Formula & Space group & Theory & Shear modulus of elasticity [GPa] & Elastic modulus [GPa] \\
\hline
tantalum silicide (Ta2Si) & I4/mcm, tetragonal & r2SCAN & 125 & 317 \\
DyBi2O4Cl & P4/mmm, tetragonal & r2SCAN & 41 & 105 \\
D022-TiGa3 & - & PBEsol & 84 & 202 \\
scandium sulfide (Sc3S2) & R-3m, rhombohedral & r2SCAN+rVV10 & 48 & 122 \\